DFT results

Compound & System & Functional & Remark & Electron affinity (EA) [eV] \\
\hline
BiSbSe$_{2}$Te & 2D sheet, biaxial in-plane strain ε = -2% & r2SCAN & - & 4.44 \\
HfSSe & sheet & PBEsol+SOC & - & 5.22 \\
ZrSSe & 2D sheet, biaxial in-plane strain ε = +2% & HSE06@PBE & doubtful & 4.63 \\
gallium monosulfide & 2D sheet & PBE & - & 3.94 \\
stannic selenide & 2D sheet & PBEsol & - & 5.24 \\
In3GaSe3S & sheet & revPBE+D3(BJ) & - & 4.08 \\
GST-124 & 2D sheet & HSE06 & doubtful & 4.20 \\
Pb$_{2}$SSe & 2D sheet & PBEsol & doubtful & 3.06 \\
CdBi$_{2}$Se$_{4}$ & 2D sheet, with the lattice vectors of PbBi$_{2}$Se$_{4}$ & PBE+SOC & - & 5.27 \\
Bi$_{2}$Se$_{2}$Te & 2D sheet, biaxial in-plane strain ε = -2% & HSE06@PBE & - & 4.40 \\
Bi$_{2}$Sb$_{2}$SeTe$_{5}$ & 2D sheet, +3% uniaxial strain along the shortest lattice vector & PBEsol & - & 4.73 \\
Ge$_{2}$SSe & 2D sheet, biaxial in-plane strain ε = +4.8% & HSE06@PBE & - & 3.44 \\
WMoSe$_{4}$ & 2D sheet, uniaxial ΔL/L$_{0}$ = +3.6% along the in-plane direction orthogonal to a shortest lattice vector & PBEsol & - & 3.89 \\
SnGeSeTe & 2D sheet & r2SCAN & doubtful & 3.42 \\
SnGeSb$_{4}$Te$_{8}$ & 2D sheet, biaxial in-plane strain ε = +4% & SCAN & - & 4.78 \\
Bi$_{3}$SbTe$_{6}$ & 2D sheet, +0.5% uniaxial strain along the shortest lattice vector & rev-vdW-DF2 & doubtful & 4.61 \\